{"compound": "AlGa7As4Sb4", "space_group": "Pm", "method": "PBEsol", "energy of mixing from Ga2AsSb and Al2AsSb in the R3m structure [meV/atom]": -3.759}
{"compound": "Al3GaAs2Sb2", "space_group": "Pm", "method": "AM05", "energy of mixing from Ga2AsSb and Al2AsSb in the R3m structure [meV/atom]": 2.388}